Computed values

Mo(110), with half a layer of O in threefold hollows (2×1), C atom (in C4H9S; bonded to 2 H and 2 C; one of 2 alike) of reacted BuSH (split into C4H9S (on Mo) and H (on Mo)), coverage 0.89 per nm²; r²SCAN ΔSCF on r²SCAN+rVV10 geometries (remark: not checked against measurements; other products may be lower; the hole is probably overscreened in this small cell); core-level C 1s binding-energy shift (relative to C bonded to 2 H and 2 C in gaseous BuSH, the lower in binding energy of 2 such, after adding the adsorbate-free surface's work function) -0.90 eV; initial-state part of the C 1s shift (relative to C bonded to 2 H and 2 C in gaseous BuSH, the lower in binding energy of 2 such, after adding the adsorbate-free surface's work function) 0.58 eV; final-state (screening) part of the C 1s shift (relative to C bonded to 2 H and 2 C in gaseous BuSH, the lower in binding energy of 2 such, after adding the adsorbate-free surface's work function) -1.48 eV
interstitial O near the interface of orthorhombic Hf0.5Zr0.5O2(100) on amorphous SiO2, 1.2 Å into the amorphous SiO2 from interface 1, bonded to 1 O + 1 Si at charge +2, bonded to 1 Hf + 1 Si at charge -2, Fermi level at the VBM of orthorhombic Hf0.5Zr0.5O2, against O2 molecules; DFT-r2SCAN (remark: one site in one model; includes a wider rearrangement of the stack; the defect moves or rebonds away from this site; not checked against measurements); formation energy of the defect with charge q = +2 0.03 eV
bare monoclinic HfO2(001), Si atom (in Cl3Si; bonded to 3 Cl, and to O of the surface) of reacted SiCl4 (split into Cl3Si (on Hf and O) and Cl (on Hf)), coverage 0.95 per nm²; r²SCAN on r²SCAN+rVV10 geometries (remark: the surface is metastable, as it has a lower form; includes a rearrangement of the slab; other products may be lower); ground-state partial charge on Si from Bader analysis 2.99 e; Bader charge of Si with the core hole (hole charge included) 2.64 e; adsorbate Bader electron gain in the core-hole state (overstates charge transfer) 0.29
aqueous Ge(OH)<sub>3</sub>-OGe(OH)<sub>3</sub> + HF<sub>2</sub>⁻ reaction (Ge–O cleavage, GeO<sub>2</sub> cluster model), no further explicit waters, etchant at 1 mol/L, associative path; r²SCAN-D4/SMD//B3LYP-D4 (remark: this method missed its lab check; with so few waters the separated reactants lie too high, so the etchant seems too reactive); ΔG of the reactant complex vs. separated reactants (25 °C) -29.2 kJ mol⁻¹; free energy of the Ge–F bond-forming transition state TS1 relative to the isolated reactants at 25 °C -12.9 kJ mol⁻¹; G(adduct intermediate) − G(separated reactants) at 25 °C -24.5 kJ mol⁻¹; relative Gibbs energy of the post-reaction complex (25 °C, separated reactants as zero) -49.3 kJ mol⁻¹